First-principles data

Within r2SCAN meta-GGA, the (110) surface plane of tetragonal Pb4CdTe5 (space group I4/m) (film 14.2 angstroms in thickness) is found to have an average distance from each atom to its closest neighbor of 3.002 Å, a slab thickness between the outermost nuclei of 12.39 Å and a minimum atomic pair distance r_min of 2.845 Å.
Within r2SCAN meta-GGA, the (001) surface plane of scrutinyite-type SnO2 (film 13.1 angstroms in thickness) is found to have an average distance from each atom to its closest neighbor of 2.024 Å, a slab thickness between the outermost nuclei of 12.34 Å and a minimum atomic pair distance r_min of 1.973 Å.